Simulation summary

| Formula | Symmetry | System | Theory | Remark | ³¹P isotropic hyperfine interaction a_iso [MHz] | b(³¹P) (A∥ = a + 2b) [MHz] |
|---|---|---|---|---|---|---|
| indium monophosphide | - | C–C complex (C_{P}–C_{P}), charge +1, spin 1/2, about Cs symmetry, nucleus: P with 4 In at 2.55 to 2.57 Å, 2.55 Å from the atom with the most spin, mean of 2 alike | PBEsol on HSE06 geometries | this charge is never the stable one; the isotropic part lacks core polarization; in a test radical the isotropic part was over 25% off the all-electron value | 75.1 | 11.7 |
| zinc-blende GaP | F-43m | Zr on Ga's site, charge -1, spin 1, about Td symmetry, nucleus: P with 3 Ga at 2.33 to 2.34 Å and 1 Zr at 2.51 Å, 2.51 Å from the atom with the most spin, mean of 4 alike | PBEsol on HSE06 geometries | a mean over unlike nuclei or directions; the isotropic part lacks core polarization; in a test radical the isotropic part was over 25% off the all-electron value | -33.0 | -0.96 |